Computed values

Compound; Space group; System; Method; Remark; Result
Nb6Zn7; R-3m; -; r2SCAN; -; electronic DOS in a window of about ±0.4 eV centered on the Fermi energy 0.609 states/eV per atom
Sc4RuCo; No. 97; neutral Sc on the Co site, 24-atom cell; BEEF-vdW; -; electronic DOS in a window of about ±0.4 eV centered on the Fermi energy 1.139 states/eV per atom
Mg2CoBr6; No. 162; sheet, 1 layer; BEEF-vdW; -; conduction band minimum below the vacuum level 5.97 eV
CuNi2In; Cmcm; -; TM; -; electronic DOS in a window of about ±0.4 eV centered on the Fermi energy 0.576 states/eV per atom
Y3Zn4Al7; No. 2; -; HSE06; -; electronic DOS in a window of about ±0.4 eV centered on the Fermi energy 0.300 states/eV per atom
K2SbBr5; C2; (100) surface, 11.8 Å film; LDA; doubtful: it includes the strain energy of another functional's geometry; surface formation energy 0.17 J m-2
Cu2CdSiS2Se2; No. 42; (1 1 0) face, 11.1 Å film; r2SCAN; -; surface formation energy 0.64 J m-2
Nb4InC2Bi; No. 187; -; HSE06; -; calculated electronic band gap 0.00 eV